Computed values

The (101) surface plane of Bi3LaS6 [P21/m, No. 11] was studied in r2SCAN+rVV10, where its E_vac − E_VBM equals 6.05 eV.